r2SCAN+D3(BJ) gives a two-dimensional crystal of Ga1 Se1 (C2/m, #12) (1-layer slab) an energy of cleavage of 0.3 J/m².
DFT-PBEsol gives Br1 Cs1 I2 (Pnma, #62) a theoretical band gap E$_g$ of 1.9 eV.
DFT-r2SCAN predicts that a neutral Co-on-Ag antisite in Mo6CoAg (Pm-3) (32-atom cell) (remark: doubtful) has a total magnetization of the cell of 10.95 μ_B.
DFT-PBEsol gives Pd2 Si1 Y1 (P6$_3$/mmc, #194) a formation energy of -0.9 eV/atom.